Simulation summary

Task: estimate the r2SCAN+rVV10 result for BF3 adsorbed on fluorinated bixbyite In2O3(111) with 3.4 bridging F per nm² (intact molecule, surface coverage 0.56 nm^-2).
Answer: shortest F-In bond length between adsorbate and surface 2.25 Å, shortest B-O bond length between adsorbate and surface 1.45 Å and largest Δr(B–F) upon adsorption 0.135 Å